Simulation summary

Within GW (G0W0 from PBE), nantokite (CuCl) ([001] axis strained uniaxially by +1%) is found to have a computed band gap of 1.7 eV. As measured, unstrained CuCl (F-43m) has a band gap of 3.3 eV.
beta-MnO2 in P4_2/mnm was studied in PW91, where its computed band gap equals 0.0 eV. Measurements on it find a band gap of 0.25 eV (pyrolusite).
Within PBEsol, RuPdPtNi intermetallic in Pmmm (cell parameters taken from RuCoPtNi) is found to have a computed band gap of 0.0 eV.
Pt3Zn3Ge2 in R3m was studied in RPBE, where its computed band gap equals 0.0 eV.
Al5GaAs4Sb2 in P1 ((100)-plane biaxial strain: -2%) was studied in PBE0@PBE, where its computed band gap equals 2.0 eV.
Cu2MnSn intermetallic in Cmcm was studied in SCAN, where its computed band gap equals 0.0 eV.
Within r²SCAN, ordered Ge0.25Si0.75O2 in C2 ([010] axis strained uniaxially by +0.8%) is found to have a computed band gap of 5.5 eV.
Within HSE06, LiAlTi2O6 (lithium aluminum titanium oxide) in Pmm2 is found to have a computed band gap of 4.7 eV.